Computed values

## reduced-density amorphous InGaZnO$_{4}$ (ρ = 4.75 g cm⁻³), O atom (bonded to 1 In, 1 Ga and 1 Zn; 3.74 Å from the defect) at interstitial H (charge -1; as a hydroxyl; nearest metals Zn at 2.4 Å, Zn at 2.4 Å, Zn at 2.5 Å, Zn at 2.5 Å and Ga at 2.6 Å)
LAK on r2SCAN geometries results
remark: such values missed their lab check; a learned potential made the glass; it may ionize in a larger cell; metals trap two of the electrons, and in HSE06 such forms are almost never as stable as charge +1
¹⁷O C_Q: 4.89 MHz